Calculated properties

Ti2PtAuIn2 (space group P-6m2, no. 187) / MACE-MPA-0 (machine-learned potential) / bulk modulus K: 111 GPa
TaTe2H (space group R3m, no. 160) / PET-OMAD-S+D3(BJ) (machine-learned potential) / bulk modulus K: 62 GPa
TiMo5Al2C4 (space group P3m1) / PET-OMAD-S (machine-learned potential) / bulk modulus K: 199 GPa
Y3Au2CuAl3 (space group P-62m, no. 189) / MACE-MPA-0 (machine-learned potential) / bulk modulus K: 82 GPa
LaYAl2 (space group P4/mmm) / DFT (PBEsol) / bulk modulus K: 61 GPa
Zr8Co2NiPt (space group P422) / EAM (force field) / bulk modulus K: 128 GPa
Ti2N2O (space group I4/mmm) / DFT (PBEsol) / bulk modulus K: 180 GPa
Rb2In2As2O (space group C2/m, no. 12) / DFT (PBEsol) / bulk modulus K: 28 GPa
Ti3Mo3C4N2 (space group P4mm, no. 99) / DFT (PBEsol) / bulk modulus K: 318 GPa
palladium dioxide (space group R-3m, no. 166) / MACE-MPA-0+D3(BJ) (machine-learned potential) / bulk modulus K: 71 GPa
SrCa2Au (space group P4mm, no. 99) / PET-OMat-S (machine-learned potential) / bulk modulus K: 21 GPa
SrRhZn (space group P-6m2, no. 187) / DFT (PBEsol) / bulk modulus K: 64 GPa
Ba2SrCaS4 (space group P2/m, no. 10) / DFT (PBEsol) / bulk modulus K: 51 GPa
YTaC2 (space group R-3m, no. 166) / DFT (PBEsol) / bulk modulus K: 225 GPa
Pt2Zn2Ge (space group P-3m1, no. 164) / DFT (PBEsol) / bulk modulus K: 154 GPa
Ga4AlInN4SbP (space group Cm, no. 8) / PET-OMat-S (machine-learned potential) / bulk modulus K: 103 GPa